DFT results

BLYP run on VTaCO (space group P-6m2) finished: DOS within ~0.2 eV of E_F = 0.752 states/eV per atom, mean Fermi velocity ⟨v_F⟩ = 2.796 10⁵ m/s
PBEsol run on Hf3Te2 (space group I4/mmm), +1.5% uniaxial strain along [100] finished: DOS within ~0.2 eV of E_F = 0.502 states/eV per atom
PBEsol+SOC run on TiNb2Mn3 (space group P4/mmm) finished: DOS within ~0.2 eV of E_F = 0.712 states/eV per atom, maximum spin magnetic moment on a single atom = 0.202 μ_B, maximum on-site orbital magnetic moment (absolute value) = 0.005 μ_B
r2SCAN run on Ti2NiAu (space group P4mm) finished: DOS within ~0.2 eV of E_F = 0.698 states/eV per atom, mean Fermi velocity ⟨v_F⟩ = 3.058 10⁵ m/s, isotropically averaged Drude plasma energy = 3.762 eV, free-carrier plasma energy in the ab plane = 4.086 eV, unscreened plasma frequency along c = 3.012 eV, bulk resistivity × MFP, directional mean = 12.89 10⁻¹⁶ Ω m²